DFT results

| formula | space group | system | functional | remark | result |
|---|---|---|---|---|---|
| LiMnS₂ | R3̄m | (101̄0) in-plane biaxial strain of -0.75% | DFT-PBE | not the ground state | D(E) averaged from about 0.2 eV below to about 0.2 eV above E_F 0.452 states/eV per atom; average Fermi velocity 3.369 10⁵ m/s; spin polarization near the Fermi level 79.53 %; highest spin moment of any atom 3.648 μB; strain energy 0.814 meV atom⁻¹; average in-plane normal stress (+ tensile, − compressive) -0.790 GPa |
| LuO₇Si₂Y | C2/m | (100) in-plane biaxial strain of -1.5% | DFT-PBEsol | - | atomic volume 13 Å3/atom |
| HfNbO₈Ti₂ | Pm | - | RPBE | doubtful: it includes the strain energy of another functional's geometry | ΔH_f -3.0 eV/atom |
| cubic CsPbF3 | Pm-3m | - | DFT (LDA) | - | minimum optical phonon frequency ω_min at the Γ point (imaginary modes negative) -79.50 cm⁻¹ |